Calculated properties

reaction Cu(P(CH3)3)(acac)* → Cu(CH3C(O)CHC(CH2)O)(P(CH3)3)* + H* on Al/Cu-terminated η2-CuAl(001) (axes b < c < a), acac: acetylacetonate / harmonic transition-state theory on RPBE//rev-vdW-DF2 (remark: a bond is so stretched that an adsorbate may be little more than its pieces) / log10 of the site-normalized backward rate constant in s⁻¹ at unit coverages, 300 °C: 2.5
aqueous Si(OSiH3)F2-OSiH3 + HF2⁻ reaction (Si–O cleavage, SiO2 cluster model), with 1 additional explicit H₂O, etchant 1 mol/L, alternative associative mechanism, not the lowest-barrier path found / ωB97M-V/C-PCM//B3LYP-D4 (remark: this method missed its lab check; with so few waters the barrier may be far off) / Gibbs free energy barrier at 25 °C (largest rise from the reactants or any preceding minimum): 39.3 kJ mol⁻¹
SiH4* dissociation to SiH3* and H* on the Ni/Si-terminated NiSi(111) surface at a preadsorbed PF3 coverage of 2.6 nm⁻², in-plane cell area 1.16 nm² / rev-vdW-DF2 (remark: not checked against measurements) / energy change of the surface reaction, each species adsorbed on its own: -1.35 eV
hexagonal gallium nitride, complex formed by scandium incorporated on the gallium sublattice and aluminum incorporated on the gallium sublattice, charge 0, atom: Sc with 4 N at 2.06 to 2.07 Å, part of the defect / PBEsol ΔSCF on r²SCAN geometries (remark: such values missed their lab check, which had only other elements) / Sc 2p core-level binding energy shift relative to substitutional Sc on the Ga site in charge state 0: 0.03 eV
In2O3 in the amorphous state, O atom (of those within 4 Å) whose 1s level changes most at an O vacancy holding two H (charge 0) / HSE06 on r²SCAN geometries (remark: such values missed their lab check; a learned potential made the glass; some sites aren't minima in HSE06; some sites include a lasting rearrangement of the glass) / average magnitude of C_Q = e²qQ/h for ¹⁷O across 7 sites: 3.47 MHz / lowest absolute value of C_Q(¹⁷O) across 7 sites: 1.71 MHz / ¹⁷O C_Q magnitude (max of 7 sites): 5.79 MHz / 1σ scatter of absolute ¹⁷O C_Q values over 7 sites: 1.31 MHz / mean magnitude of the nuclear quadrupole coupling constant C_Q of ¹⁷O over the 3 sites bonded to 3 In: 4.53 MHz / mean magnitude of the nuclear quadrupole coupling constant C_Q of ¹⁷O over the 4 sites bonded to 4 In: 2.68 MHz
single Rh adatom on Co_1ML/Rh(111) (pseudomorphic) / RPBE (remark: not checked against measurements; it's partly embedded in the top layer; the added element's arrangement is assumed) / minimum activation energy for surface diffusion by hopping: 0.029 eV / adatom–surface atom exchange barrier, E_ex: 0.697 eV
monoclinic (P21/c) ZrO2 with Sr on 6.25% of the cation sites and W on 6.25% of the cation sites, stress-free, one quasi-random Zr28Sr2W2O64 cell / r²SCAN+rVV10 (remark: not checked against measurements) / min(a_pc, b_pc, c_pc): 5.148 angstrom / intermediate pseudocubic lattice constant: 5.259 angstrom / length of the longest pseudocubic cell edge: 5.285 angstrom
bare Au(111), ordered monolayer of the alcohol C8H18O (R-OH → RO* + ½ H2, R = octyl) / r²SCAN+rVV10 on rev-vdW-DF2 geometries (remark: this kind of calculation missed its lab check; without the herringbone reconstruction) / grafting density σ with minimum energy per molecule (σ = 3.92, 4.58 or 5.49): 5.49 molecules/nm²
interstitial S in the Cu(100) subsurface, S coverage of 1.7 atoms/nm², most favorable site 2.15 to 4.3 Å beneath the surface / RPBE on rescaled rev-vdW-DF2 geometries (remark: the same calculation in rev-vdW-DF2 missed its lab check on pure metals) / reaction energy for H2S(g) → S(absorbed) + H2(g) (negative if exothermic): 2.56 eV / energy relative to adsorbed S: 3.92 eV
ZnO (P63mc) at a doping level of 1.2×10²¹ cm⁻³ (2.78% substitution of Zn by Ce), neutral dopant array, unrelaxed cell (undoped r2SCAN lattice), site symmetry m, SOC off / LAK on r²SCAN geometries (remark: the same calculation in HSE06 missed its lab check; another form is close in energy, and other methods may prefer it) / electron optical mass parallel to c for the rigid-band host at equal carrier concentration: 0.458 m_e / optical effective mass perpendicular to the c axis (undoped host, rigid bands, same electron concentration): 0.475 m_e
bare Ir(111), ordered monolayer of the thiol C11H22S (R-SH → RS* + ½ H2, R = undec-10-enyl), 3.93 molecules per nm², 1 per cell / rev-vdW-DF2 (remark: this kind of calculation missed its lab check) / adlayer thickness from the outermost atom of the uncoated surface to that of the adsorbates, disregarding hydrogen: 11.4 angstrom
the aqueous oxidation of the Si-Si bond of SiF3-SiH(SiH3)2 (a cluster model of silicon) by H2O2, 3 further explicit waters, etchant at 1 mol/L, multistep oxidation / LC-ωPBE-D3(BJ)/SMD//B3LYP-D4 (remark: this method missed its lab check) / G_rel of the reactant complex (RC) at 25 °C, with the infinitely separated reactants set to zero: 33.5 kJ mol⁻¹ / activation free energy ΔG‡ from the isolated reactants to TS1 at 25 °C (H transfer with formation of the Si-O bond): 34.2 kJ mol⁻¹ / G(adduct intermediate) − G(separated reactants) at 25 °C: 30.2 kJ mol⁻¹ / Gibbs free energy change from the separate reactants to transition state 2 (Si–O bond formation, Si–Si and O–O bond rupture, H transfer) at 25 °C: 77.1 kJ mol⁻¹ / Gibbs free energy change from the separated reactants to the product complex at 25 °C: -496.7 kJ mol⁻¹